crystal & case & functional & remark & transition level below conduction band (0/-1) [eV] & transition level below conduction band (-1/-2) [eV] & transition level above valence band (0/-1) [eV] & transition level above valence band (-1/-2) [eV] \\
\hline
interstitial oxygen in low-density amorphous InGaZnO₄ (5.24 g/cm³) & at a site where it rests at charge 0 as a peroxide ion, with O bonded to Ga at 1.93 Å, In at 2.14 Å, and O bonded to In at 2.24 Å, Zn at 2.31 Å, In at 2.31 Å & hybrid DFT (HSE06) & a learned potential made the glass; not checked against measurements, and a related check on crystals missed; a single hole may be bound too weakly; one site in one model & 0.49 & 1.03 & 1.93 & 1.39 \\